Simulation summary

compound & space group & theory & remark & energy of mixing from HfZrW4 and HfZrIr4 in the F-43m structure [meV/atom] \\
\hline
HfZrIr$_{2}$W$_{2}$ & Imm2 & hybrid DFT (HSE06) & doubtful: the cell and its end members may not have kept one structure & -80.07 \\